First-principles data

Calculations on ordered Zr0.5Ti3.5AuAg (space group I4mm) (+0.75% biaxial strain parallel to (001)) with r2SCAN yield an out-of-plane strain normal to (001) of -1.045 %.
With r2SCAN, we obtain for La2P (space group I4/mmm) (-2.25% biaxial strain parallel to (001)) an out-of-plane strain normal to (001) of 1.353 %.